Simulation summary

AsPd5Sc [P4/mmm, #123] by r²SCAN -> compression modulus 160 GPa
Sr3Mn2MoO9 [P-3m1] by r2SCAN+U -> C11 275 GPa, C12 100 GPa, C13 95.1 GPa, C33 285 GPa, C44 81.1 GPa, C14 8.2 GPa
Na4SrSi3O9 [R32] by HSE06 -> calculated minimum direct band gap 6.06 eV, calculated band gap in the presence of spin-orbit coupling 6.05 eV
Co2Ir [Immm, #71] by r²SCAN -> mean Bader charge on cobalt atoms 0.34 e, mean Bader charge on iridium atoms -0.69 e
LaRbSe4 [P4/nbm, #125] by r2SCAN+rVV10 shifted to the HSE06 gap -> refractive index extrapolated to infinite wavelength 2.49, ion-clamped dielectric constant 6.20, index of refraction n for 589 nm light 2.73, optical birefringence (λ → ∞) 0.456, optical anisotropy Δn (589 nm) 0.618, threshold energy for direct absorption of 1 per micrometer 2.39 eV
Br12Cd5Ge [C2/m, #12] by HSE06 -> calculated VBM–CBM gap 3.4 eV
Cl6Cu2Ga [P-1, #2] by r2SCAN+rVV10 -> electron m* at 7° relative to the c axis 3.9 m0, m_e* (27° from [100]) 22 m0
AsCu2Hf4P [Pm, #6] by r²SCAN -> calculated band gap in the presence of spin-orbit coupling 0.00 eV
CoMnO4 [P-1, #2] by HSE06 -> calculated minimum direct band gap 1.49 eV
Pt3Zn [I4/mmm, #139] by r²SCAN -> real permittivity ε′ at 633 nm -12, imaginary part of the relative permittivity at 633 nm 37
C4Nb5Ta [C2/m, #12] by r²SCAN -> EFG V_zz (Ta) -1.47 ×10²¹ V/m², quadrupole asymmetry parameter for tantalum 0.48, Ta NQCC (absolute value) 113 MHz, highest nuclear quadrupole resonance frequency of tantalum 23.6 MHz
Pt6ScV [P4/mmm, #123] by r²SCAN -> largest sphere-integrated spin magnetisation 1.43 Bohr magnetons